DFT results

## ordered Si0.3Ge0.7 in R3m, under biaxial strain of +2% in the (0001) plane
Tersoff (force field) results
atomic volume: 22.5 Å^3/atom

## Ga3AlSb2As2 in Amm2
HSE06 results
remark: doubtful: it includes the strain energy of another functional's geometry
ΔE_mix vs. Amm2 Ga3AlSb4 and Amm2 Ga3AlAs4: 36.81 meV atom⁻¹